Simulation summary

compound, space group, system, theory, result
ZnSiAs2, R3m, at 4.5 GPa, GGA-PBEsol, min. optical phonon freq. at Γ (imag. as negative) 55.06 cm-1
tetragonal Fr2MnI2Cl4, "I4/mmm, No. 139", "biaxial ε∥ = +1%, (001) plane", HSE, "maximum site-projected spin moment 3.734 μ_B; strain-induced change in total energy -37.80 meV per atom; average in-plane normal stress (+ tensile, − compressive) 0.267 GPa"
orthorhombic Zr6Cr3Ir2Pt, "Cmmm, No. 65", -, HSE, net spin moment 0.34 μB/atom
hexagonal CdMgO2, "P6_3/mmc, No. 194", -, GGA-PBEsol, min. optical phonon freq. at Γ (imag. as negative) -149.0 cm-1
orthorhombic VW3CN3, "Amm2, No. 38", -, HSE, density of states N(E) averaged over approximately EF ± 0.2 eV 0.335 states/eV per atom
tetragonal Y2SiAlC, "P4/mmm, No. 123", -, WC, density of states N(E) averaged over approximately EF ± 0.2 eV 0.482 states/eV per atom
orthorhombic MnCoNi4, "Pmm2, No. 25", external pressure of 5 GPa, vdW-DF2, theoretical electronic band gap 0.00 eV
V4Pt, R-3m, -, r²SCAN+SOC, E_form -0.33 eV per atom